crystal, symmetry, system, theory, remark, result
"initially bare Cu(110), after adsorbing 8.4 S per nm²", -, "reaction 1/2 S2(g) → S(surface), 0.72 nm² cell", rev-vdW-DF2//r²SCAN+rVV10, "r2SCAN+rVV10 missed its lab check; a rebuilt layer, which a real surface needn't reach", "integral reaction energy at this coverage, averaged from zero coverage -2.04 eV; mean ΔE_rxn from 5.6 nm⁻² up to this coverage -1.32 eV"
short-circuited W(110)/Hf0.5Zr0.5O2(001)/W(110) capacitor with a polar Pca2_1 film, -, "single-domain ordered alloy 8 cation planes thick, atomically sharp interfaces, body-centered cubic tungsten strained to the film, polarization measured from cubic fluorite, top contact with 1/2 additional oxygen atoms per outermost cation", PBEsol on r²SCAN+rVV10 geometries, "not checked against measurements; such voltages were far off in lab checks, mostly with the wrong sign", Vbi at D = 0 (top electron barrier minus bottom) -0.15 V
diamond cubic Si, Fd-3m, "Zn on Si's site next to a vacancy of Si, in its lowest form at each charge", hybrid DFT (HSE06), the spin is unsure, "slope of defect formation energy vs. (001) biaxial tensile strain, charge state -2, Fermi level at VBM 91 meV/%; dE_f/dε for uniaxial stress ∥ [110] (ε > 0 in tension, q = -2, EF = E_VBM, min. over orientations) 11 meV/%; maximum strain derivative of the defect formation energy over orientations, uniaxial tension along [110], charge state -2, Fermi level at the VBM 74 meV/%"
adsorbed H2 on Ru(0001), -, -, r²SCAN+rVV10//rev-vdW-DF2, the same calculation in rev-vdW-DF2 missed its lab check on binding energies, adsorption free energy in the harmonic approximation at 200 °C and 10 Pa 0.24 eV; adsorption free energy in the harmonic approximation at 300 °C and 10 Pa 0.43 eV; adsorption free energy in the harmonic approximation at 400 °C and 10 Pa 0.62 eV
the gas-phase dissociative electron attachment e⁻ + AlMe3(PH3) → AlMe2(PH3)⁻ + CH3, -, -, B2GP-PLYP-D3(BJ)//ωB97X-D3(BJ), not checked against measurements, thermodynamic threshold energy at 0 K 2.96 eV
amorphous SiO2 with 4.1 OH per nm², -, "reaction O-H* + Zr(NMe2)4 → O-Zr(NMe2)3* + HNMe2 (Zr(NMe2)4 = tetrakis(dimethylamido)zirconium) at a full inhibitor layer of acetic acid (bound by AcOH + OH* → C2H3O2* + H2O; 3.4 per nm²), 1.45 nm² cell", ωB97M-V//r²SCAN+rVV10, "not checked against measurements; from a constrained structure, not a true saddle; one patch of a glass that a learned potential made; the slab has a lower form", ETS − E(separated reactants) -0.06 eV; activation barrier from the adsorbed state 1.12 eV
pair of neutral Ge and Sn atoms in vacuum, -, lowest-energy spin-unrestricted solution found, scalar-relativistic CCSD(T), unlike r2SCAN's, net number of unpaired electrons at 2 Å 0.00
monoclinic HfO2(001) film with Ti3AlC(001) top and bottom electrodes, -, Al atom (bonded to 1 O at 1.83 Å and 8 Ti at 2.67 to 3.16 Å; bonded to the added O; 4.1 Å into the electrode from the electrode's outer plane) at interstitial O (4.1 Å into the electrode from the electrode's outer plane) in a stack, r²SCAN ΔSCF, atoms' shifts narrowly missed their lab check; one small model of the interface; the stack's own moments are left out; the frozen core made Al's shifts 12% off in test molecules, ΔEB(Al 2p) relative to the electrode-interior average without the defect 0.48 eV